First-principles data

Compound, Space group, Case, Method, Conduction-band effective mass [mₑ]
MgZnO2, P3m1, +2% uniaxial strain along [0001], DFT (PBE), 0.26
Sr2HgB2O6, R-3m, -1% biaxial strain in the (0001) plane, DFT (PBEsol), 0.38